First-principles data

Formula  System  Functional  Remark  ΔEB(Hf 4f7/2) relative to the substrate line [eV]
aminated m-HfO2(001) with 3.8 bridging NH2/nm² and 3.8 bridging OH/nm²  surface Hf atom (bonded to 6 O and N, and to F of the adsorbate; 1.4 Å below the adsorbate-free surface's top heavy atom) beside reacted XeF2 (split into Xe (with no bond to the surface) and 2 × F (on Hf)), 0.95 nm⁻² coverage  HSE06 ΔSCF on r2SCAN+rVV10 geometries  its lab check passed, but had no case like this; the surface is metastable, as it has a lower form; other products may be lower; less sure for a transition metal in a compound  0.22